Simulation summary

[DFT (PBE)] CoAl3 in P4/mmm: lowest optical-branch frequency at the BZ center (negative for an imaginary mode) = 89.97 cm^-1
[DFT (PBEsol)] Mn₃LiNaO₆ in C2, +3% uniaxial deformation along [100], cell otherwise fixed: magnetic moment = 0.45 μ_B/atom
[PET-OMat-S (machine-learned potential)] MoCrB8 in C2/m: atomic volume = 8.0 A^3/atom
[DFT (PBE)] Mn6Pt5Cu in Pmmm: average DOS within approximately ±0.4 eV of the Fermi level = 0.570 states/eV per atom, spin polarisation near the Fermi level = -22.80 %, largest atomic spin magnetic moment = 3.830 μB
[PBE+D3(BJ)] WSSe in P-3m1, +1.2% biaxial strain in the (0001) plane: length of lattice vector a = 3.255 Å, c = 12.42 Å, calculated density = 8.597 g/cc, mean nearest-neighbour (NN) spacing = 2.460 Å, minimum distance from S to its nearest neighbors = 2.421 Å, largest S–ligand distance in the first coordination shell = 2.421 Å
[DFT (PBE)] Pd₆GeSi₂ in P6̄, -2.25% uniaxial strain parallel to [0001]: average DOS within approximately ±0.2 eV of the Fermi level = 0.220 states/eV per atom, strain energy per atom = 1.521 meV atom⁻¹, stress along the uniaxial loading direction (positive for tension) = -1.226 GPa
[CHGNet 0.3.0 (machine-learned potential)] CoRh in R3̄m, biaxially strained by +3% in the (0001) plane, cell otherwise fixed: strain energy per atom = 32.55 meV atom⁻¹, ⟨σ∥⟩ (tension positive) = 13.15 GPa
[r2SCAN meta-GGA] PbSc2Te4, sheet: IP = 5.62 eV
[DFT-LDA] ordered In₀.₇₅Ga₀.₂₅N in P6₃mc: atomic volume = 14.0 A^3/atom
[PBE+D3(BJ)] TiMo2ReS8 in Pmm2, -0.5% biaxial strain in the (010) plane: atomic volume = 16.9 A^3/atom
[HSEsol] NdOI in P4/nmm, at 8 GPa: magnetic moment = 1.00 μ_B/atom
[DFT (PBE)] TaWN₂ in P3̄m1: average DOS within approximately ±0.2 eV of the Fermi level = 0.413 states/eV per atom, Fermi-surface average of vF = 5.897 10⁵ m/s
[PET-OMat-S+D3(BJ) (machine-learned potential)] GaIn₂AsSb₂ in P3m1: atomic volume = 30.8 A^3/atom
[PET-OMat-S (machine-learned potential)] Al₅Co in P2/m (remark: without LO-TO splitting): top zone-centre optical mode = 395 cm^-1
[HSE06@PBE] Ga₂InP₃ in I4̄m2: calculated direct gap Eg,dir = 2.019 eV
[HSE06@PBE] PtRb₂C₂ in P3̄m1, cell parameters taken from K₂PtC₂: calculated Eg = 2.02 eV
[DFT (PBE)] SnTlLiAs₂ in P4̄m2, cell parameters taken from LiTlSnP₂: calculated Eg = 0.00 eV
[DFT (PBEsol)] Cr₄AlCuS₈ in F4̄3m, +1% biaxial strain parallel to (111): atomic volume = 17.1 A^3/atom
[DFT (PBE)] ZrSi₂N₄ in Cc: average Zr-site bond length (4 nearest neighbors) = 2.116 Å
[r2SCAN meta-GGA] wurtzite AlSb in P63mc, started as Cmc21: E_f = -0.25 eV per atom; vs expt.: AlSb (F-43m): formation enthalpy -12.034 kcal/mol (298 K)
[DFT (PBEsol)] VTa₃O₁₀ in Pm, +1.6% biaxial strain parallel to (001): length of lattice vector a = 3.941 Å, b = 3.851 Å, c = 12.55 Å, calculated density = 6.573 g/cc, mean nearest-neighbour (NN) spacing = 1.849 Å, minimum distance from Ta to its nearest neighbors = 1.841 Å
[mBJ] Al₅ScN₆ in C2/m, +2% uniaxial strain parallel to [010]: calculated Eg = 3.47 eV
[PET-MAD-S 1.6 (machine-learned potential)] Ge₇S₂Se₅ in C2/m: atomic volume = 21.9 A^3/atom
[r2SCAN meta-GGA] AlGa₂Sb₃ in Pm, -1% uniaxial strain parallel to [001]: strain energy per atom = 0.959 meV atom⁻¹, stress along the uniaxial loading direction (positive for tension) = -1.032 GPa
[PET-MAD-S 1.6 (machine-learned potential)] Al₂PtRh in P4/mmm: atomic volume = 13.9 A^3/atom
[DFT (PBE)] SnCdSTe in R3m (remark: without LO-TO splitting): top zone-centre optical mode = 161 cm^-1
[r2SCAN meta-GGA] HfCs₂Br₃I₃ in R3m: atomic volume = 41.8 A^3/atom
[HSE06 hybrid DFT] HfTi3O8 in C2/m, +3.6% shear strain between [001] and [010]: calculated Eg = 3.40 eV
[PBE+U+D3] LiCsO in Cmcm: orientationally averaged effective hole mass (harmonic average) = 2.548 m_0, Voigt–Reuss–Hill shear modulus = 4.54 GPa, aggregate Young's modulus Y (VRH) = 12.72 GPa, νH = 0.401, longitudinal wave velocity of the polycrystalline aggregate = 2.868 km/s
[DFT (PBE)] NbTa₂HfN₄ in Cmmm, under an applied pressure of 6 GPa: average DOS within approximately ±0.2 eV of the Fermi level = 0.376 states/eV per atom
[PET-OMAD-S (machine-learned potential)] PbSn₂SeTe₂ in P3̄m1: lowest optical-branch frequency at the BZ center (negative for an imaginary mode) = 34.74 cm^-1
[DFT (PBE)] Cu₂CsCl₃ in Cmcm (remark: without LO-TO splitting): top zone-centre optical mode = 272 cm^-1